MoSSe3W in No. 156, (0001) plane strained biaxially by -1.5% / PBE+D3(BJ) / length of lattice vector a: 3.198 angstrom / c-axis length: 25.35 angstrom / density: 8.119 g/cm³ / average nearest-neighbour interatomic distance: 2.481 angstrom / distance from molybdenum to the closest atom in its first coordination shell: 2.401 angstrom / distance from molybdenum to the furthest atom in its first coordination sphere: 2.521 angstrom